InPS$_4$ (space group I$\bar{4}$)
functional: PET-MAD-S 1.6 (machine-learned potential)
remark: without LO-TO splitting
highest optical phonon frequency at Γ: 533 1/cm